DFT results

Formula, Space group, Case, Theory, Result
LuVAsO, Pmma, -, r²SCAN+D3(BJ), hole effective mass (harmonic mean over directions) 1.213 m₀; largest on-site spin moment 2.072 Bohr magnetons
vacancy-ordered double perovskite cesium hexaiodotitanate, -, -, PET-MAD-S 1.6 (machine-learned potential), formation energy -1.49 eV atom⁻¹
SrPbTe₂, P4/mmm, -, DFT-PBEsol, computed energy band gap 1.05 eV
TaNiGa₂, P4/mmm, -, DFT-PBEsol, electronic DOS in a window of about ±0.2 eV centered on the Fermi energy 0.513 states/eV per atom; Hill shear modulus 81.07 GPa; Hill Young's modulus EH 211.1 GPa; C11 259.6 GPa; C12 140.3 GPa; C13 131.7 GPa
calcium iridate, P6₃22, -, DFT-r2SCAN, unit cell dimension a 5.481 Å; c lattice constant 5.192 Å; mass density 6.892 g/cm³; average nearest-neighbor distance 2.092 Å; shortest Ca–neighbor distance in the first coordination shell 2.367 Å; maximum distance from Ca to its first-shell neighbors 2.367 Å
CaAg4P2, R-3m, -, PET-MAD-S 1.6 (machine-learned potential), compression modulus 69 GPa
Mg4MnSTe4, I-4, -, DFT-HSE06, computed energy band gap 2.88 eV
Mo₂Ag₃Co₃, Amm2, +3% uniaxial deformation along [010], EAM (force field), strain energy per atom 4.698 meV atom⁻¹; σ_uniaxial (tensile > 0) 3.173 GPa